First-principles data

- substitutional Zr on the Mo site with an adjacent H adatom in freestanding single-layer 2H-MoTe$_2$: r²SCAN+rVV10 + SOC (remark: the same atoms are lower as another defect; such values missed their lab check) E(0/1−) - E$_{VBM}$ 0.35 eV, E$_{CBM}$ - E(0/1−) 0.69 eV, vacuum-referenced (0/-1) charge transition level -4.60 eV
- Ge, palladium substitutional, lowest formation energy configuration for each q: DD-r²SCAN (remark: the spin is unsure) E(1+/0) - E$_{VBM}$ 0.09 eV, pressure coefficient of ε(+1/0) − E$_V$ -8 meV/GPa, pressure derivative of the (+1/0) level depth below the conduction-band minimum 56 meV/GPa
- GaAlSb2 in P-4m2, Hf on Ga's site, an ordered alloy: DD-RSH-CAM (remark: spin-orbit coupling matters here, and is left out; less sure for a partly filled d or f shell; this method missed its lab check) E(1+/0) - E$_{VBM}$ 0.80 eV, E$_{CBM}$ - E(1+/0) 0.36 eV
- GaAl$_3$P$_4$ in P$\bar{4}$3m, iron on the gallium site, atomically ordered alloy: DD-RSH-CAM (remark: less sure for a partly filled d or f shell; this method missed its lab check) E(0/1−) - E$_{VBM}$ 1.17 eV, E$_{CBM}$ - E(0/1−) 1.30 eV
- monoclinic Ga$_2$O$_3$, iron-hydrogen pair (Fe$_{Ga}$–H$_{i}$), at the Ga site with 6 O neighbors (average distance 2.00 Å), spin moment 4 μB in the +2 charge state and 5 μB in the +1 charge state: r²SCAN (remark: the pair isn't bound at some charges; this method missed its lab check) E(2+/1+) - E$_{VBM}$ 0.16 eV, E$_{CBM}$ - E(2+/1+) 2.86 eV
- an adatom of Pd on free-standing monolayer 1T-HfSe2: HSE06 (remark: depends on the cell's size; the carrier is lower when delocalised; such values missed their lab check) E(2+/1+) - E$_{VBM}$ -0.44 eV, E$_{CBM}$ - E(2+/1+) 1.80 eV, vacuum-referenced (+2/+1) charge transition level -6.58 eV, E(1+/0) - E$_{VBM}$ -0.31 eV, E$_{CBM}$ - E(1+/0) 1.67 eV, vacuum-referenced (+1/0) charge transition level -6.45 eV
- isolated Ti adatom on a freestanding 2H-phase WSe$_2$ monolayer biaxially stretched by 4%: rev-vdW-DF2 (remark: a shallow level, mostly set by the cell's size; depends on the cell's size; the same atoms are lower as another defect; such values missed their lab check) E(1+/0) - E$_{VBM}$ 0.70 eV, E$_{CBM}$ - E(1+/0) 0.39 eV, vacuum-referenced (+1/0) charge transition level -4.72 eV
- GaP, copper on the gallium site, net spin moment: 2 μB for charge 0, 1 μB for charge -1: HSE06 E(0/1−) - E$_{VBM}$ 0.32 eV, E$_{CBM}$ - E(0/1−) 1.94 eV; vs measured: GaP (F-43m): defect level above the valence band 0.5 eV (for Cu, acceptor, neutral to singly ionized, substitutional metal site), defect level above the valence band 540 meV (for Cu, deep acceptor, Cu3+ (d8))
- α-AlF$_3$ in R$\bar{3}$c, molybdenum on the aluminum site: r²SCAN with HSE06 band edges (remark: less sure for a partly filled d or f shell; a charge may not be stable; the host's gap may be too narrow) E(1−/2−) - E$_{VBM}$ 10.38 eV, E$_{CBM}$ - E(1−/2−) 0.14 eV
- wurtzite AlN in P63mc, Mg on Al's site next to Y on Al's site, in its lowest form at each charge: HSEsol (remark: not checked against measurements) E(1+/0) - E$_{VBM}$ 0.06 eV, pressure coefficient of ε(+1/0) − E$_V$ -3 meV/GPa, pressure derivative of the (+1/0) level depth below the conduction-band minimum 45 meV/GPa
- Ga$_3$AlP$_4$ in P$\bar{4}$3m, gold on the gallium site, atomically ordered alloy: HSE06 (remark: spin-orbit coupling matters here, and is left out; less sure for a partly filled d or f shell; a charge may not be stable) E(1+/0) - E$_{VBM}$ 0.08 eV, E$_{CBM}$ - E(1+/0) 2.21 eV
- B-Nb2O5 in C2/c, Ir on Nb's site: G0W0@r²SCAN + r²SCAN relaxation energies (remark: spin-orbit coupling matters here, and is left out; less sure for a partly filled d or f shell; the host's gap is unsure; a doubtful quasiparticle; not converged with the cell's size; not checked against measurements) E(4+/3+) - E$_{VBM}$ 0.48 eV